DFT results

Li2BaGeTe4 (I-42m) by r²SCAN+rVV10 → occupied Te 5s band center relative to the valence band maximum -10.51 eV, Te 5p electron count per atom (filled states) 4.8, occupied Te 5p band center relative to the valence band maximum -1.90 eV
ordered AlSb0.5As0.5 (#115) by r²SCAN+rVV10 → occupied As 4s band center relative to the valence band maximum -11.12 eV, As 4p electron count per atom (filled states) 3.9, occupied As 4p band center relative to the valence band maximum -2.97 eV
ordered RbYbSb0.5As0.5 (#99) by r²SCAN+rVV10 → occupied As 4p band center relative to the valence band maximum -2.54 eV
ordered CuGaTe0.5S1.5 (#5) by r²SCAN → occupied Te 5s band center relative to the valence band maximum -11.62 eV, Te 5p electron count per atom (filled states) 4.4, occupied Te 5p band center relative to the valence band maximum -3.14 eV, S 3p electron count per atom (filled states) 4.7, occupied S 3p band center relative to the valence band maximum -4.34 eV
Mg2In3VS8 (#166) by r²SCAN → occupied S 3p band center relative to the valence band maximum -2.49 eV
Tl2YUSe4 (P2/m) by r²SCAN+rVV10 → occupied U 5f band center relative to the valence band maximum -0.55 eV, Se 4p electron count per atom (filled states) 4.6, occupied Se 4p band center relative to the valence band maximum -3.63 eV
Sr2MnNpSe5 (#36) by r²SCAN+rVV10 → occupied Se 4p band center relative to the valence band maximum -2.47 eV
Rb3Sb2I6Cl3 (#164) by r²SCAN+rVV10 → occupied I 5p band center relative to the valence band maximum -1.80 eV, Cl 3p electron count per atom (filled states) 5.6, occupied Cl 3p band center relative to the valence band maximum -2.80 eV
FrBiHgTe3 (#63) by r²SCAN+rVV10 → occupied Te 5s band center relative to the valence band maximum -10.22 eV, Te 5p electron count per atom (filled states) 4.7, occupied Te 5p band center relative to the valence band maximum -1.46 eV